Computed values

substrate-free Hf₀.₅Zr₀.₅O₂ film with a thickness of 8 cation layers, cut parallel to the (101) plane of the polar Pca21 crystal, P along c, Hf and Zr ordered on alternate planes, Cl substituted for 1 O per 37 Å² on each face, 2 Cl per O removed / r²SCAN+rVV10 (remark: not checked against measurements; includes the effect of the field from its faces' net charge; it may have no barrier to the lower form; only metastable) / half the slab's total excess 2D stress along the 5.04 Å lattice vector (tensile positive): -2.36 N/m / excess stress per surface transverse to the 5.04 Å cell edge (positive values tensile): 0.23 N/m / absolute off-diagonal in-plane component of the excess stress tensor per face, with one axis along the 5.04 Å cell edge: 0.35 N/m